{"formula": "tetragonal tungsten disilicide", "sg": "I4/mmm, no. 139", "case": "(101) top surface, current along [010], single crystal with fully diffuse surfaces", "xc": "r2SCAN + a Boltzmann size-effect model", "remark": "not checked against measurements; its bulk resistivity comes from a calculation that missed its lab check", "line resistivity at 295 K (5 nm CD, aspect ratio 1) [μΩ·cm]": 93.0, "line resistivity at 295 K (10 nm CD, aspect ratio 1) [μΩ·cm]": 55.1, "line resistivity at 295 K (20 nm CD, aspect ratio 1) [μΩ·cm]": 34.8}
{"formula": "PtIn2", "sg": "Fm-3m, no. 225", "case": "(110) top surface, current along [1-10], single crystal with fully diffuse surfaces", "xc": "r2SCAN + a Boltzmann size-effect model", "remark": "not checked against measurements; its bulk resistivity comes from a calculation that missed its lab check", "line resistivity at 295 K (5 nm CD, aspect ratio 1) [μΩ·cm]": 26.0, "line resistivity at 295 K (10 nm CD, aspect ratio 1) [μΩ·cm]": 15.6, "line resistivity at 295 K (20 nm CD, aspect ratio 1) [μΩ·cm]": 10.4}
{"formula": "Pd5AgP", "sg": "P4/mmm, no. 123", "case": "averaged over orientations, single crystal with fully diffuse surfaces", "xc": "PBEsol + a Boltzmann size-effect model", "remark": "not checked against measurements; its bulk resistivity comes from a calculation that missed its lab check", "line resistivity at 295 K (5 nm CD, aspect ratio 1) [μΩ·cm]": 33.5, "line resistivity at 295 K (10 nm CD, aspect ratio 1) [μΩ·cm]": 21.4, "line resistivity at 295 K (20 nm CD, aspect ratio 1) [μΩ·cm]": 15.2, "line resistivity at 295 K (50 nm CD, aspect ratio 1) [μΩ·cm]": 11.5}
{"formula": "LiCu2Si", "sg": "Fm-3m, no. 225", "case": "(110) top surface, current in that plane and perpendicular to [1-10], single crystal with fully diffuse surfaces", "xc": "r2SCAN + a Boltzmann size-effect model", "remark": "not checked against measurements; its bulk resistivity comes from a calculation that missed its lab check", "line resistivity at 295 K (5 nm CD, aspect ratio 1) [μΩ·cm]": 22.7, "line resistivity at 295 K (10 nm CD, aspect ratio 1) [μΩ·cm]": 14.3, "line resistivity at 295 K (20 nm CD, aspect ratio 1) [μΩ·cm]": 9.85}
{"formula": "ZrSi2-type hafnium disilicide", "case": "(101) top surface, current in that plane and perpendicular to [10-1], single crystal with fully diffuse surfaces", "xc": "r2SCAN + a Boltzmann size-effect model", "remark": "not checked against measurements; its bulk resistivity comes from a calculation that missed its lab check", "line resistivity at 295 K (5 nm CD, aspect ratio 1) [μΩ·cm]": 130, "line resistivity at 295 K (10 nm CD, aspect ratio 1) [μΩ·cm]": 83.2, "line resistivity at 295 K (20 nm CD, aspect ratio 1) [μΩ·cm]": 59.2}
{"formula": "Ta2Si (ditantalum silicide)", "sg": "I4/mcm, no. 140", "case": "(110) top surface, current in that plane and perpendicular to [001], single crystal with fully diffuse surfaces", "xc": "r2SCAN + a Boltzmann size-effect model", "remark": "not checked against measurements; its bulk resistivity comes from a calculation that missed its lab check", "line resistivity at 295 K (5 nm CD, aspect ratio 1) [μΩ·cm]": 82.7, "line resistivity at 295 K (10 nm CD, aspect ratio 1) [μΩ·cm]": 61.7, "line resistivity at 295 K (20 nm CD, aspect ratio 1) [μΩ·cm]": 51.7}
{"formula": "CaAg", "sg": "Cmcm, no. 63", "case": "(101) top surface, current in that plane and perpendicular to [10-1], single crystal with fully diffuse surfaces", "xc": "r2SCAN + a Boltzmann size-effect model", "remark": "not checked against measurements; its bulk resistivity comes from a calculation that missed its lab check", "line resistivity at 295 K (5 nm CD, aspect ratio 1) [μΩ·cm]": 49.5, "line resistivity at 295 K (10 nm CD, aspect ratio 1) [μΩ·cm]": 32.0, "line resistivity at 295 K (20 nm CD, aspect ratio 1) [μΩ·cm]": 22.6}
{"formula": "eta2-CuAl", "sg": "C2/m", "case": "(110) top surface, current in that plane and perpendicular to [1-10], single crystal with fully diffuse surfaces", "xc": "r2SCAN + a Boltzmann size-effect model", "remark": "not checked against measurements; its bulk resistivity comes from a calculation that missed its lab check", "line resistivity at 295 K (5 nm CD, aspect ratio 1) [μΩ·cm]": 22.1, "line resistivity at 295 K (10 nm CD, aspect ratio 1) [μΩ·cm]": 13.8, "line resistivity at 295 K (20 nm CD, aspect ratio 1) [μΩ·cm]": 9.40}
{"formula": "Mg2Ni3P", "sg": "R-3m, no. 166", "case": "(11-20) top surface, current in that plane and perpendicular to [1-10-1], single crystal with fully diffuse surfaces", "xc": "r2SCAN + a Boltzmann size-effect model", "remark": "not checked against measurements; its bulk resistivity comes from a calculation that missed its lab check", "line resistivity at 295 K (5 nm CD, aspect ratio 1) [μΩ·cm]": 52.5, "line resistivity at 295 K (10 nm CD, aspect ratio 1) [μΩ·cm]": 35.2, "line resistivity at 295 K (20 nm CD, aspect ratio 1) [μΩ·cm]": 26.7}
{"formula": "alpha-titanium aluminum carbide 312", "case": "averaged over orientations, single crystal with fully diffuse surfaces", "xc": "PBEsol + a Boltzmann size-effect model", "remark": "not checked against measurements; its bulk resistivity comes from a calculation that missed its lab check", "line resistivity at 295 K (5 nm CD, aspect ratio 1) [μΩ·cm]": 95.5, "line resistivity at 295 K (10 nm CD, aspect ratio 1) [μΩ·cm]": 61.6, "line resistivity at 295 K (20 nm CD, aspect ratio 1) [μΩ·cm]": 44.4, "line resistivity at 295 K (50 nm CD, aspect ratio 1) [μΩ·cm]": 34.3}
{"formula": "Ru2Si", "sg": "Pnma, no. 62", "case": "(111) top surface, current in that plane and perpendicular to [1-10], single crystal with fully diffuse surfaces", "xc": "r2SCAN + a Boltzmann size-effect model", "remark": "not checked against measurements; its bulk resistivity comes from a calculation that missed its lab check", "line resistivity at 295 K (5 nm CD, aspect ratio 1) [μΩ·cm]": 74.1, "line resistivity at 295 K (10 nm CD, aspect ratio 1) [μΩ·cm]": 59.1, "line resistivity at 295 K (20 nm CD, aspect ratio 1) [μΩ·cm]": 51.8}
{"formula": "Heusler LiAg2In", "sg": "Fm-3m", "case": "(110) top surface, current in that plane and perpendicular to [1-10], single crystal with fully diffuse surfaces", "xc": "r2SCAN + a Boltzmann size-effect model", "remark": "not checked against measurements; its bulk resistivity comes from a calculation that missed its lab check", "line resistivity at 295 K (5 nm CD, aspect ratio 1) [μΩ·cm]": 26.7, "line resistivity at 295 K (10 nm CD, aspect ratio 1) [μΩ·cm]": 17.0, "line resistivity at 295 K (20 nm CD, aspect ratio 1) [μΩ·cm]": 12.1}
{"formula": "CrB-type scandium monosilicide", "case": "averaged over orientations, single crystal with fully diffuse surfaces", "xc": "PBEsol + a Boltzmann size-effect model", "remark": "not checked against measurements; its bulk resistivity comes from a calculation that missed its lab check", "line resistivity at 295 K (5 nm CD, aspect ratio 1) [μΩ·cm]": 83.4, "line resistivity at 295 K (10 nm CD, aspect ratio 1) [μΩ·cm]": 54.7, "line resistivity at 295 K (20 nm CD, aspect ratio 1) [μΩ·cm]": 40.3, "line resistivity at 295 K (50 nm CD, aspect ratio 1) [μΩ·cm]": 32.1}
{"formula": "CaF2-type cobalt disilicide", "case": "averaged over orientations, single crystal with fully diffuse surfaces", "xc": "RPBE + a Boltzmann size-effect model", "remark": "not checked against measurements; its bulk resistivity comes from a calculation that missed its lab check", "line resistivity at 295 K (5 nm CD, aspect ratio 1) [μΩ·cm]": 29.0, "line resistivity at 295 K (10 nm CD, aspect ratio 1) [μΩ·cm]": 19.6, "line resistivity at 295 K (20 nm CD, aspect ratio 1) [μΩ·cm]": 14.8, "line resistivity at 295 K (50 nm CD, aspect ratio 1) [μΩ·cm]": 12.1}
{"formula": "LuCd2", "sg": "P6/mmm", "case": "averaged over orientations, single crystal with fully diffuse surfaces", "xc": "PBEsol + a Boltzmann size-effect model", "remark": "not checked against measurements; its bulk resistivity comes from a calculation that missed its lab check; the phonons aren't converged; the lattice has imaginary phonons at 295 K in one or more functionals", "line resistivity at 295 K (5 nm CD, aspect ratio 1) [μΩ·cm]": 39.2, "line resistivity at 295 K (10 nm CD, aspect ratio 1) [μΩ·cm]": 27.4, "line resistivity at 295 K (20 nm CD, aspect ratio 1) [μΩ·cm]": 21.5, "line resistivity at 295 K (50 nm CD, aspect ratio 1) [μΩ·cm]": 18.2}
{"formula": "SrAu5", "sg": "P6/mmm, no. 191", "case": "(11-20) top surface, current in that plane and perpendicular to [0001], single crystal with fully diffuse surfaces", "xc": "r2SCAN + a Boltzmann size-effect model", "remark": "not checked against measurements; its bulk resistivity comes from a calculation that missed its lab check", "line resistivity at 295 K (5 nm CD, aspect ratio 1) [μΩ·cm]": 59.0, "line resistivity at 295 K (10 nm CD, aspect ratio 1) [μΩ·cm]": 41.0, "line resistivity at 295 K (20 nm CD, aspect ratio 1) [μΩ·cm]": 31.6}